Calculated properties

La2ZnCrO6 [R-3], Ga substituting for Zn, 1 in 4
functional: PBEsol+DMFT
highest long-lived on-site d-electron moment in the paramagnetic (PM) phase: 2.884 Bohr magnetons
highest instantaneous on-site magnetic moment of the d electrons: 3.065 Bohr magnetons

Cd5HgSe6 [Cm], As-for-Se substitution (As_Se) (site 4 of 6), 1 of 18 replaced
functional: HISS
remark: doubtful
theoretical largest spacing between adjacent energy levels near the Fermi level: 0.718 eV

Sc3Ni2Ga [P4/mmm], (110) surface, 4.5 Å film
functional: HSE06
remark: doubtful: it includes the strain energy of another functional's geometry
specific surface energy: 1.30 J m⁻²

HfZrSe3Te [Pm], neutral Te vacancy (next to 2 Hf and 1 Zr), 24-atom cell, from the pure elements
functional: rVV10
remark: doubtful
ΔEf: 2.80 eV